formula; space group; case; functional; remark; result
orthorhombic IrCoMn6; Amm2, orthorhombic; 193Ir Mössbauer effect; r²SCAN; -; "electric quadrupole splitting at the iridium nucleus 1.47 mm/s; Ir-site Vzz 9.54 ×10²¹ V/m²; electric field gradient asymmetry η at the iridium nucleus 0.01"
Zn3Se2S; Cc; Gd on Zn's site, site 4a at 0 0.08 0; r2SCAN with HSE06 band edges; 4f levels left out; "(1+/0) thermodynamic transition level above the valence band edge 2.65 eV; (1+/0) thermodynamic transition level below the conduction band edge 0.03 eV"
Cu3NbS4(110)/GaAs(110) interface; -; -; r2SCAN+rVV10; -; "separation work 0.66 J m-2; interface dipole barrier 1.38 eV"
TiO2(110) (P4_2/mnm) covered by BaAu2P4(001); -; -; r2SCAN+rVV10 with HSE06 band edges; -; "Ev(BaAu2P4) - Ev(TiO2) 2.76 eV; Ec(BaAu2P4) - Ec(TiO2) 0.14 eV"
monoclinic MnCa5Cl12; C2/m, monoclinic; -; r2SCAN + SOC; -; "local orbital moment on Mn for spin quantisation along the a axis 0.004 μB; Mn orbital moment for magnetization along the b axis 0.004 μB"
tetragonal Ga4Ir3RuY2; P-4m2, tetragonal; -; r²SCAN; -; Y-site Vzz -0.22 ×10²¹ V/m²
cubic HfAu3Te4; P-43m, cubic; -; r2SCAN+rVV10; -; "Au-site Vzz -8.77 ×10²¹ V/m²; electric field gradient asymmetry η at the gold nucleus 0.00; magnitude of CQ(Au) 116 MHz; highest Au NQR frequency 58.0 MHz"
trigonal InGeIrO6; P-31c, trigonal; -; HSE; -; "max. abs. magnetic moment per Ir atom (within atomic spheres) 0.88 μB; max. abs. magnetic moment per O atom (within atomic spheres) 0.15 μB"